DFT results

ScMg$_3$In$_4$ in I4/mmm, #139; DFT (r2SCAN); V$_{zz}$ at the Sc nucleus: 0.14 ×10²¹ V/m²; scandium electric field gradient (EFG) asymmetry parameter: 0.00; magnitude of e²qQ/h at the Sc site: 0.735 MHz; frequency of the uppermost Sc NQR line: 0.157 MHz; V$_{zz}$ at the In nucleus: 6.33 ×10²¹ V/m²; indium electric field gradient (EFG) asymmetry parameter: 0.97
Ag$_7$BiF$_{12}$ in R$\bar{3}$, #148; DFT (r2SCAN); saturation magnetisation μ_0M_s: 0.075 T; spin polarization at E$_F$: -100 %
CsCuPS$_4$ in I4/mcm, #140; hybrid DFT (HSE06); theoretical lowest direct bandgap: 2.01 eV
La$_2$ZnCoO$_6$ in R$\bar{3}$, #148; r²SCAN+U; average atomic basin volume of lanthanum from Bader analysis: 17.2 Å³; average atomic basin volume of zinc from Bader analysis: 7.8 Å³; average atomic basin volume of cobalt from Bader analysis: 6.5 Å³; average atomic basin volume of oxygen from Bader analysis: 11.2 Å³
SbTe$_5$ in P2/m, #10, Mössbauer signal from 121Sb nuclei; r²SCAN+rVV10; δ$_{IS}$ (Sb, rel. to InSb): -4.87 mm/s; eQV_zz(Sb): -3.05 mm/s; V$_{zz}$ at the Sb nucleus: 6.95 ×10²¹ V/m²; antimony electric field gradient (EFG) asymmetry parameter: 0.58
K$_2$ZnPb in Cmcm, #63; hybrid DFT (HSE06); theoretical VBM–CBM gap: 0.47 eV
D023 MnPd$_3$; DFT (r2SCAN); absorptive part of the interband relative permittivity at 3 eV: 15; absorptive part of the interband relative permittivity at 5 eV: 5.2
ZnHfN2 in P3m1; GW (G0W0 from r²SCAN); theoretical VBM–CBM gap: 3.37 eV
RbLiMgO$_2$ in C2/m, #12; DFT (r2SCAN); V$_{zz}$ at the Rb nucleus: -4.48 ×10²¹ V/m²; rubidium electric field gradient (EFG) asymmetry parameter: 0.69; magnitude of e²qQ/h at the Rb site: 14.5 MHz; frequency of the uppermost Rb NQR line: 7.79 MHz; V$_{zz}$ at the Li nucleus: 0.172 ×10²¹ V/m²; lithium electric field gradient (EFG) asymmetry parameter: 0.64
Hf$_3$Pt$_5$ in P4/mmm, #123; DFT (r2SCAN); ħω_p: 4.71 eV; rms electron group velocity at E$_F$: 6.24 ×10⁵ m/s; product of resistivity and mean free path: 14.3 ×10⁻¹⁶ Ω m²; smallest principal plasma frequency: 3.78 eV; maximum plasma frequency: 5.11 eV; resistivity–mean free path product along the best axis: 11.9 ×10⁻¹⁶ Ω m²
LaPd$_2$Al$_4$Si in P4/nmm, #129; DFT (r2SCAN); L* (CIELAB colour): 74; CIELAB a* (+ red, − green): 0.00; CIELAB b* (+ yellow, − blue): -1; C* (CIELAB color): 1
HfIrZnAl in F$\bar{4}$3m, #216; DFT (r2SCAN); nearest-neighbour bond length d(Hf–Ir): 2.73 Å; nearest-neighbour bond length d(Hf–Zn): 2.73 Å; nearest-neighbour bond length d(Ir–Al): 2.73 Å